We ran r²SCAN+rVV10 on Ni5Ta (Cmmm, orthorhombic) ((001) plane strained biaxially by -2.25%) and found that its density of states within about 0.2 eV of the Fermi level is 0.765 states/eV per atom, its energy relative to the unstrained cell is 12.03 meV/atom and its mean in-plane stress, positive in tension is -7.744 GPa.

We ran DFT (PBEsol) on AgCd5Pd2 (Cmmm, orthorhombic) and found that its formation energy is -0.2 eV per atom.

When ZnFe3 (R-3m, rhombohedral) is calculated with MACE-MPA-0 (machine-learned potential), the volume is 12 Å³ per atom.

When In2Ga3N3As2 (R3m) is calculated with MACE-MPA-0 (machine-learned potential) (remark: without LO-TO splitting), the highest zone-center phonon frequency is 581 cm⁻¹.

We ran r2SCAN meta-GGA on lanthanum fluoroselenide (LaSeF) (P-6m2, hexagonal) and found that its highest zone-centre vibration of the computed cell is 336.5 cm⁻¹.

We ran r2SCAN meta-GGA on Ca2RbCl5 (Immm, orthorhombic) (under 3 GPa) and found that its lowest optical phonon at the zone centre (negative if imaginary) is 67.50 cm⁻¹, its mean electronic relative permittivity is 2.888 and its long-wavelength refractive index (mean over directions) is 1.699.

When CaSO2 (Aea2, orthorhombic) is calculated with DFT-LDA, the calculated band gap is 1.6 eV.

We ran r²SCAN+D3(BJ) on AuIn (P4/nmm) and found that its density of states within about 0.4 eV of the Fermi level is 0.292 states/eV per atom.

We ran DFT (PBEsol) on NaAlS2 (P-3m1) and found that its formation energy is -1.2 eV per atom.

When LiCuInAlSe4 (I-4) is calculated with PET-OMat-S (machine-learned potential), the volume is 24 Å³ per atom.

When AlBAs2 (P-4m2, tetragonal) is calculated with AM05, the volume is 18 Å³ per atom.

When TlHHfF6 (P1, triclinic) is calculated with HSE06 hybrid DFT, the calculated smallest direct gap is 6.916 eV.